DFT results

Crystal, Space group, Theory, Result, experimental value
Rb8Sr8BiV7O32, No. 1, DFT (r2SCAN), crystal density 4.48 g/cm3; E_hull (compound itself excluded from the hull) 18 meV per atom; cohesive energy per atom 5.33 eV atom⁻¹, -
Cd5Sn3Ge2N10, No. 33, DFT (r2SCAN), crystal density 6.85 g/cm3; E_hull (compound itself excluded from the hull) 77 meV per atom; cohesive energy per atom 3.51 eV atom⁻¹, -
Rh5Al3, No. 65, DFT (r2SCAN), crystal density 9.15 g/cm3; E_hull (compound itself excluded from the hull) 84 meV per atom; cohesive energy per atom 5.54 eV atom⁻¹; D(E_F) 0.48 per eV per atom, -
LiYF4, No. 88, rVV10, crystal density 3.91 g/cm3, "density 3.99 g/cm³ (scheelite, 300 K)"
CaBi30TcSe40S8, No. 1, r2SCAN+rVV10, crystal density 6.92 g/cm3; E_hull (compound itself excluded from the hull) 105 meV per atom; cohesive energy per atom 3.12 eV atom⁻¹, -
Zr2Mn3Ge, No. 194, DFT (r2SCAN), crystal density 6.92 g/cm3; E_hull (compound itself excluded from the hull) 63 meV per atom; cohesive energy per atom 4.54 eV atom⁻¹; D(E_F) 0.55 per eV per atom, -
Si2ON2, Imm2, DFT (r2SCAN), crystal density 2.78 g/cm3; E_hull (compound itself excluded from the hull) 35 meV per atom; cohesive energy per atom 6.15 eV atom⁻¹, "Si2ON2 (sinoite, Cmc21): density 2.84 g/cm³ (calculated from X-ray cell)"
MgHfO3, No. 185, DFT (r2SCAN), crystal density 7.36 g/cm3; E_hull (compound itself excluded from the hull) 12 meV per atom; cohesive energy per atom 6.80 eV atom⁻¹, -
Cs4NdH2S2, No. 164, r2SCAN+U+rVV10, crystal density 3.81 g/cm3; E_hull (compound itself excluded from the hull) 61 meV per atom; D(E_F) 0.26 per eV per atom, -
AlSi2C2N, No. 186, DFT (r2SCAN), crystal density 3.23 g/cm3; E_hull (compound itself excluded from the hull) 35 meV per atom; cohesive energy per atom 6.20 eV atom⁻¹, -
Ge6Si3P4S12, No. 215, DFT (r2SCAN), crystal density 1.36 g/cm3; E_hull (compound itself excluded from the hull) 46 meV per atom; cohesive energy per atom 3.84 eV atom⁻¹, -
LiIrPt3Zn3, No. 166, DFT (r2SCAN), crystal density 15.00 g/cm3; E_hull (compound itself excluded from the hull) 41 meV per atom; cohesive energy per atom 4.29 eV atom⁻¹; D(E_F) 0.36 per eV per atom, -
monazite-type SrSeO4, -, DFT (r2SCAN), crystal density 4.38 g/cm3; E_hull (compound itself excluded from the hull) -141 meV per atom; cohesive energy per atom 4.47 eV atom⁻¹, density 4.23 g/cm³ (monoclinic)
Pd3Al4, No. 166, DFT (r2SCAN), crystal density 6.61 g/cm3; E_hull (compound itself excluded from the hull) 33 meV per atom; cohesive energy per atom 4.62 eV atom⁻¹; D(E_F) 0.35 per eV per atom, -
corundum-type In2S3, -, r2SCAN+rVV10, crystal density 4.91 g/cm3; E_hull (compound itself excluded from the hull) 9 meV per atom; cohesive energy per atom 3.65 eV atom⁻¹, "In2S3 (I41/amd): cohesive energy 3.45 eV per atom (heats of formation); In2S3 (β, I41/amd): density 4.613 g/cm³ (single crystal)"
RaGa4O7, No. 176, DFT (r2SCAN), crystal density 6.57 g/cm3; E_hull (compound itself excluded from the hull) -3 meV per atom; cohesive energy per atom 5.01 eV atom⁻¹, -
RbLiCa2I6, No. 2, r2SCAN+rVV10, crystal density 3.72 g/cm3; E_hull (compound itself excluded from the hull) 40 meV per atom; cohesive energy per atom 3.26 eV atom⁻¹, -
Sr2ZrMoO6, No. 14, DFT (r2SCAN), crystal density 5.71 g/cm3; E_hull (compound itself excluded from the hull) 28 meV per atom; cohesive energy per atom 6.28 eV atom⁻¹, -
Cs2Cu2TiGeO6, No. 11, DFT (r2SCAN), crystal density 4.63 g/cm3; E_hull (compound itself excluded from the hull) 72 meV per atom; cohesive energy per atom 4.76 eV atom⁻¹, -
Ta4RePt2, P4/nmm, DFT (r2SCAN), crystal density 18.41 g/cm3; E_hull (compound itself excluded from the hull) 34 meV per atom; cohesive energy per atom 7.79 eV atom⁻¹; D(E_F) 0.39 per eV per atom, -
Sr2Ge, Fm-3m, r2SCAN-L, crystal density 3.69 g/cm3, -
Bi2Te3, No. 186, r2SCAN+D4, crystal density 7.47 g/cm3; E_hull (compound itself excluded from the hull) -63 meV per atom, "Bi2Te3 (tetradymite, R-3m): density 7.73 g/cm³"
HoMo15C8, No. 1, DFT (r2SCAN), crystal density 9.22 g/cm3; E_hull (compound itself excluded from the hull) 47 meV per atom; D(E_F) 0.50 per eV per atom, -
Pd2ScTe4, No. 164, r2SCAN+rVV10, crystal density 7.68 g/cm3; E_hull (compound itself excluded from the hull) 90 meV per atom; cohesive energy per atom 3.94 eV atom⁻¹; D(E_F) 0.53 per eV per atom, -